Simulation summary

According to harmonic transition-state theory on r2SCAN+rVV10//rev-vdW-DF2, BH₃* dissociation to BH₂* + H* on O/Mo(110) with 8.0 O atoms/nm² (1.12 nm² cell) (remark: the same calculation in rev-vdW-DF2 missed its lab check on clean surfaces' barriers) has a log10 of the site-normalized backward rate constant in s⁻¹ at unit coverages, 300 °C of 8.6.

According to harmonic transition-state theory on rev-vdW-DF2, the reaction Mo((CH3)3CNH)(NH2)* + H* → Mo(NH2)* + (CH3)3CNH2* on Mo/N-terminated β-Mo2N(001) (remark: this method missed its lab check on barriers; only an estimate, as no saddle converged) has a log10 of the site-normalized backward rate constant in s⁻¹ at unit coverages, 300 °C of 7.0.